DFT results

## α-Al$_{2}$O$_{3}$, complex of a Ca substitutional on Al and a Cl substitutional on O, charge +2, spin 1, about C1 symmetry, nucleus: O with 4 Al at 1.87 to 2.24 Å and 1 O at 2.11 Å, with the most spin
r2SCAN on HSE06 geometries results
e²qQ/h for ¹⁷O: -8.42 MHz
Voronoi atomic spin population ρ: 0.514 electrons

## monoclinic HfO2 (P21/c), S on O's site next to Si on Hf's site, charge +1, spin 1/2, on the O site with 4 Hf at a mean 2.20 Å, about C1 symmetry, nucleus: O with 1 Si at 1.76 Å and 2 Hf at 2.12 to 2.19 Å, 2.62 Å from the atom with the most spin
r2SCAN on HSE06 geometries results
remark: this charge is never the stable one
e²qQ/h for ¹⁷O: -3.54 MHz
Voronoi atomic spin population ρ: 0.018 electrons